Computed values

Au$_{8}$CdCu$_{5}$Zn$_{2}$ in Cm, far configuration by DFT (r2SCAN) → d$_{min}$(Cd–Cd) 4.638 angstrom
La$_{6}$Au$_{3}$Cd$_{2}$Cu$_{10}$Sn$_{9}$ in C2, closely spaced dopants by DFT (r2SCAN) → d$_{min}$(Cd–Cd) 3.133 angstrom
Sr$_{6}$Y$_{3}$CdAg$_{5}$ in Cmmm, closely spaced dopants by DFT (r2SCAN) → d$_{min}$(Cd–Cd) 2.905 angstrom
Hf$_{5}$CdSi$_{4}$ in Imma, far configuration by DFT (r2SCAN) → d$_{min}$(Cd–Cd) 4.956 angstrom
Sc$_{4}$CdGa$_{11}$ in Ama2, far configuration by DFT (r2SCAN) → d$_{min}$(Cd–Cd) 5.038 angstrom
CoPt$_{3}$Ni$_{2}$Al$_{5}$Cd in P1, far configuration by DFT (r2SCAN) (remark: not the ground state) → d$_{min}$(Cd–Cd) 4.192 angstrom